- amorphous Si3N4 with 4.3 NH2 and 4.3 NH per nm², band of the antisymmetric N-H stretch of NH2 bonded to Si (the lower in wavenumber of 2 such; one mode per cell) at the reacting site before the step N-H* + SiMe3(NMe2) → N-SiMe3* + HNMe2, 1.2 nm² cell: PBEsol (remark: one small patch, and a learned potential made the glass) mean bond distance of the stretching bonds 1.025 angstrom
- hexagonal HfB2 (space group P6/mmm, No. 191), Ca diffusing by the vacancy mechanism, on Hf's site, paired with a vacancy of Hf, rich limits set by the pure elements or spontaneous vacancies, ignoring other compounds: r2SCAN (remark: this method missed its lab check; may not be converged with the cell's size; diffusion in real samples may be far faster) Q with thermal equilibrium vacancies (Hf-rich limit) 11.28 eV, Q with thermal equilibrium vacancies (B-rich limit) 8.07 eV
- one H2 molecule on free-standing monolayer 1H-MoS2 with two neighbouring S vacancies in the upper face: rev-vdW-DF2 on r2SCAN+rVV10 geometries (remark: r2SCAN+rVV10 missed its lab check on the few such cases measured; the molecule can also react with the sheet) upper-side physisorption binding energy, negative if binding is favourable -0.066 eV
- layered hexagonal phase of AlN containing calcium at 16.7% and hafnium at 16.7% of the cation sites, constrained to stay flat, clamped to the wurtzite phase's (0001) plane at +2% biaxial strain, one quasi-random Al32Ca8Hf8N48 cell: r2SCAN+rVV10 (remark: not checked against measurements) total energy relative to the wurtzite-structure film 198.3 meV per formula unit
- Pb2ZrTiO6 (space group R3m), Ce on Zr's site: HSE06 (remark: this charge state isn't settled) r_min(Ce–O), charge state q = +4 2.08 angstrom, magnitude of the Ce displacement from its lattice site for defect charge +4 0.19 angstrom, r_min(Ce–O), charge state q = 0 2.12 angstrom, magnitude of the Ce displacement from its lattice site for defect charge 0 0.14 angstrom, r_min(Ce–O), charge state q = -1 2.23 angstrom, magnitude of the Ce displacement from its lattice site for defect charge -1 0.04 angstrom
- Si-terminated bare CoSi2(111) surface (outermost trilayer Si-Co-Si), N atom (bonded to 2 C and Al) of intact adsorbed Al(NMe2)3, coverage 0.91 per nm²: r2SCAN ΔSCF on r2SCAN+rVV10 geometries (remark: its lab check passed, but had no case like this; the hole is probably overscreened in this small cell) binding energy of the N 1s photoemission line (zero at the Fermi level, calibrated using one measured line) 397.63 eV
- AlH(CH3)2 adsorbed on the mixed aluminum/iridium-terminated (110) face of IrAl already covered with 7.8 chlorine atoms per square nanometer, 1.02 nm² cell: optB88-vdW//rev-vdW-DF2 (remark: the same calculation in rev-vdW-DF2 missed its lab check on clean surfaces; an adsorbed state may be short-lived; it may split as it lands) adsorption energy E_ads (negative = bound) -1.76 eV
- the aqueous cleavage of the Ge-H bond of GeH2(SiH3)-H (a cluster model of SiGe) by HF with H3O⁺, 3 further explicit waters, etchant at 1 mol/L, its parts already together, direct path with no adduct: ωB97M-V/SMD//B3LYP-D4 (remark: this method missed its lab check; ωB97M-V's barriers for Ge and SiGe are far above those from measured etch rates) Gibbs free energy barrier at 25 °C (largest rise from the reactants or any preceding minimum) 135.1 kJ mol⁻¹, log10 of the Eyring rate constant per bond (s⁻¹) at 25 °C and 1 M preassociated etchant -10.9
- HfO2 in the tetragonal P42/nmc structure with La replacing 6.25% of the cations, charge-balanced by vacancies on 1.56% of the O sites, clamped to the polar phase's (001) plane at 0% biaxial strain, in its own lowest orientation, one quasi-random Hf30La2O63 cell: LDA (remark: the same calculation in r2SCAN+rVV10 missed its lab check; the tetragonal cell is distorted, and is tetragonal only on average) energy relative to the polar orthorhombic Pca2_1 film 45.7 meV per formula unit
- Si–O bond cleavage in SiF3-OHf(OH)3 (hafnium silicate cluster model) by H3PO4 in aqueous solution, 3 further explicit waters, etchant at 1 mol/L, associative path: ωB97M-V/SMD//B3LYP-D4 (remark: this method missed its lab check; includes the metal's uptake of water; the metal may hold too few waters; forms with a further bridge, which can be much lower, were left out) Gibbs free energy change from the separated reactants to the product complex at 25 °C -40.7 kJ mol⁻¹
- Mn in place of Ni at the NiAl(110)/AlN(000-1) (wurtzite, N-terminated) coincidence interface, one solute atom per 0.93 nm², matched at 8:11 surface cells, rotated by 12.4°, AlN strained by 3.7% and -2.7%: r2SCAN (remark: not checked against measurements; an idealized interface, with no sites tried inside the AlN) solute binding energy at the most stable site relative to a substitutional site in bulk NiAl, negative if bound -1.21 eV
- pristine Rh(111) slab, band of the rock of CH2 bonded to C and Rh (one mode per cell) at the reacting site after the step ZnEt2 → ZnEt* + Et*, 1.0 nm² cell: r2SCAN+rVV10 (remark: not checked against measurements; the product may have lower forms) IR intensity per cell with the field normal to the surface 0.2 km/mol
- amorphous In-Ga oxide (In:Ga = 3:1), O atom (bonded to 2 In and 2 Ga; 3.93 Å from the defect) at an O vacancy holding one H (charge +1; as H on metal; the missing O was bonded to 3 In and 1 Ga; nearest metals Ga at 2.0 Å, In at 2.1 Å, In at 2.2 Å, In at 2.4 Å and In at 3.6 Å): r2SCAN (remark: such values missed their lab check; a learned potential made the glass) ¹⁷O quadrupole coupling constant (C_Q) 1.06 MHz, asymmetry parameter η of the electric field gradient tensor 0.19
- hexagonal GaN, nearest-neighbor Mg_{Ga}–P_{N} pair, charge 0, spin 1/2, about C3v symmetry, nucleus: Ga with 4 N at 1.94 to 1.95 Å, 4.6 Å from the atom with the most spin, mean of 6 alike: r2SCAN on HSE06 geometries (remark: the isotropic part lacks core polarization; in a test radical the isotropic part was over 25% off the all-electron value) isotropic hyperfine parameter a(⁶⁹Ga) -8.72 MHz, Ga-69 dipolar hyperfine constant A_dip (A∥ = A_iso + 2A_dip) 0.88 MHz
- fluorinated monoclinic ZrO2(-111), with 18.0 F per nm², ligand transfer F* + TiCl4 → Cl* + TiFCl3, which hands Cl to a top Zr atom (originally bonded to 5 F and 3 O; already with 1 Cl in place of as many F), 1.33 nm² cell: ωB97M-V//r2SCAN+rVV10 (remark: r2SCAN+rVV10 missed its lab check on barriers; the saddle may be that of another motion; the starting surface has a lower form; the surface is metastable, as it has a lower form) E(TS) − E(adsorbed state) 0.21 eV, saddle-point energy relative to the separated reactants -0.32 eV, ETS − E_intermediate for the reverse step 0.15 eV
- MgO (space group Fm-3m), Al on Mg's site next to Ti on Mg's site, charge +1, spin 1, about C2v symmetry, nucleus: O with 1 Al at 1.96 Å and 5 Mg at 2.10 to 2.25 Å, 4.59 Å from the atom with the most spin, mean of 2 alike: HSE06 ¹⁷O hyperfine coupling (Axx + Ayy + Azz)/3 -0.41 MHz, A_dip(¹⁷O) (A∥ = A_iso + 2A_dip) -0.14 MHz, oxygen-17 quadrupole coupling constant (QCC) -1.63 MHz, ηQ 0.10, local spin population from Voronoi analysis 0.001 electrons
- cubic Y2O3 (space group Ia-3), Co on Y's site, charge +2, spin 3, on the Y site with 6 O at a mean 2.28 Å, about C1 symmetry, nucleus: Y with 6 O at 2.20 to 2.45 Å, 3.81 Å from the atom with the most spin: HSE06 (remark: a lower, rearranged state exists) local spin population from Voronoi analysis -0.008 electrons, s-orbital spin population in the atom's PAW sphere -0.002 electrons, atomic p spin population ρp (PAW sphere) -0.003 electrons, Nd↑ − Nd↓ in the atom's PAW sphere -0.012 electrons, f-electron spin density integrated over the atomic PAW sphere 0.001 electrons
- HfSiO4 (space group I41/amd), Al on Si's site next to Al on Si's site, in its lowest form at each charge: DD-r2SCAN (remark: the pair may not be bound; not checked against measurements) algebraically smallest eigenvalue of Pij, the elastic dipole tensor, in the -2 charge state with EF at the valence-band edge (positive if the crystal expands) 12.8 eV, intermediate principal double-force moment of the defect (elastic dipole, positive = expansive), charge -2, Fermi level at the top of the valence band 12.9 eV, maximum principal elastic dipole, charge -2, EF − E_VBM = 0 (positive for expansion) 28.1 eV
- pristine (100) facet of Cu, ordered monolayer of the sulfonic acid C12H26O3S (R-SO3H → RSO3* + ½ H2, R = dodecyl), 5.26 molecules per nm², 2 per cell: r2SCAN+rVV10 on rev-vdW-DF2 geometries (remark: this kind of calculation missed its lab check; such changes were mostly too negative) work function shift ΔΦ on coating -0.59 eV
- pyridine⁺/WCl5⁻ ion-pair formation from gas-phase WCl5(py) by electron impact, e⁻ + WCl5(py) → WCl5⁻ + pyridine⁺ + e⁻, py: pyridine: r2SCAN-D4//ωB97X-D3(BJ) (remark: not checked against measurements) thermodynamic threshold energy at 0 K 6.97 eV
- V_O defect in the interface region of a-Al2O3 on a-SiO2, 6.1 Å into the amorphous SiO2 from interface 1, total charge 0, reaction: among the atoms of Si-Si + H2O, a step that breaks O-H and forms Si-H: r2SCAN (remark: one path at one site in one model; a more direct path may be much lower; may include a change elsewhere in the stack; the top is that of the reactants' approach, before the bond breaks; the bond breaks after this top; not checked against measurements) apparent reaction barrier measured from the isolated neutral site and gaseous H2O -0.48 eV
- α-cristobalite SiO2(101) with 4.9 single Si-OH groups per nm², reaction O-H* + Cu(hfac)2 → O-Cu(hfac)* + Hhfac (first ligand exchange), 1.63 nm² cell: r2SCAN+rVV10 (remark: not checked against measurements) ΔE_ads before reaction (negative if bound) -1.36 eV, energy of reaction between isolated reactants and isolated products 0.41 eV, energy of reaction from isolated reactants to adsorbed products, before any product desorbs -0.51 eV, energy of desorption of the gaseous product 0.92 eV
- bilayer of GaSe-type GaInTe2 (Te-Ga-In-Te from the bottom) on GaSe-type GaInTe2 (Te-In-Ga-Te from the bottom) sliding from AbbA BaaB to AbbA CbbC stacking, sites lettered from the bottom, anions in capitals: LDA (remark: not checked against measurements) lattice constant (fixed at the monolayer value) 4.118 angstrom, barrier to interlayer sliding starting from AbbA CbbC stacking 37.34 meV per unit cell, sliding barrier per area (out of AbbA CbbC stacking) 2.542 meV/Å², sliding barrier out of AbbA BaaB stacking 20.82 meV per unit cell, peak interlayer shear stress (out of AbbA CbbC stacking) 558 MPa
- vitreous ZnSnO3, reaction Sn-O + HF → Sn-F + H-O of one molecule with one Sn-O bond, at one 1.96 Å bond picked as typical, with the attacked Sn bonded to 5 O, and the leaving O to 1 Sn and 2 Zn at angles of 110° and 112° to the bond: rev-vdW-DF2 on r2SCAN+rVV10 geometries (remark: the same calculation in r2SCAN+rVV10 missed its lab check on reaction energies; a learned potential made the glass; other bonds change too; the search is unsure in glasses with a metal; the molecule falls apart with no barrier; the attacked bond doesn't fully break; includes a lasting rearrangement of the glass) ΔEr with respect to the isolated gas molecule and the empty glass host (exothermic if < 0) -0.45 eV